DFT results

r2SCAN run on IrO2 in Pa-3 finished: interband ε2 (0.5 eV) = 22, interband ε2 (0.75 eV) = 22, interband ε2 (1 eV) = 17, interband ε2 (1.25 eV) = 15, interband ε2 (1.5 eV) = 9.9, interband ε2 (2 eV) = 4.8
r2SCAN run on YSc2Pd4In in R-3m finished: bulk modulus = 115 GPa
r2SCAN+rVV10 shifted to the HSE06 gap run on K3NpCl6 in R-3 finished: refractive index at long wavelengths = 1.57, electronic permittivity = 2.46, refractive index at 589 nm = 1.58, birefringence at long wavelengths = 0.023, birefringence at 589 nm = 0.028, Abbe number = 45
r2SCAN+rVV10 run on CoTeSe2 in P21/m finished: bulk modulus = 30 GPa